Simulation summary

According to r2SCAN+rVV10, the reaction O-H* + GeCl4 → O-GeCl3* + HCl on amorphous SiO2 with a methylated surface, used as a model of SiOCH, having 2.8 Si-CH3 and 1.4 OH per square nanometer (cell footprint 1.45 nm²) (remark: one patch of a glass that a learned potential made; the slab may have a lower form) has a Bader charge of the reacting O atom at the transition state of -1.43 e, a Bader charge of the reacting H atom at the transition state of 0.59 e, a Bader charge of the reacting Ge atom at the transition state of 2.07 e and a Bader charge of the reacting Cl atom at the transition state of -0.61 e.
According to PBEsol (partly with r2SCAN force constants) + T-matrix and Boltzmann transport, a substitutional H atom in silicon-I (charge state +1, off-site H (interstitial–vacancy-like), free-carrier scattering neglected, defect concentration 1×10²⁰ cm⁻³) (remark: the same calculation in r2SCAN missed its lab check on dopants that give free carriers; from a small supercell, whose images affect the defect strongly; rough, as an atom is too loosely held to be harmonic; sensitive to a small gap between the defect's levels) has a mean phonon-defect scattering rate (1 THz) of 52 ns⁻¹, a mean phonon-defect scattering rate (1.5 THz) of 220 ns⁻¹, a mean phonon-defect scattering rate (2 THz) of 57 ns⁻¹, a mean phonon-defect scattering rate (3 THz) of 120 ns⁻¹, a mean phonon-defect scattering rate (4 THz) of 130 ns⁻¹ and a mean phonon-defect scattering rate (6 THz) of 130 ns⁻¹.
At the ωB97M-V//ωB97X-D3(BJ) level, the gas-phase dissociation CH2C≡CH⁺ → CH2C⁺ + CH (parent molecule: propargyl radical) (remark: not checked against measurements) shows a dissociation energy at 0 K of 9.23 eV.
At the r2SCAN+rVV10 level, the reaction O-H* + InCp → O-In* + CpH (first ligand exchange) on hydroxylated β-Ga2O3(010), with 5.8 terminal OH and 5.8 bridging OH per nm² (1.37 nm² cell) (remark: this method missed its lab check on barriers) shows an activation barrier (from the adsorbed state) of 0.65 eV, a transition-state energy (relative to the separated reactants) of -0.07 eV, a reverse barrier (from the adsorbed products) of 0.91 eV and an overall barrier (largest rise from any state to a later one, desorption included) of 0.65 eV.